First-principles data

Task: estimate the r²SCAN+rVV10 result for a CuInP2Se6 monolayer isostructural with monolayer CuInP2S6 (biaxially strained by +2%, optimized starting from a polar structure, up-polarized) (remark: not checked against measurements).
Answer: shortest In-Se distance (In with 6 neighbors) 2.73 Å, longest In-Se distance (In with 6 neighbors) 2.89 Å and Cu-Se distance (Cu with 3 neighbors) 2.36 Å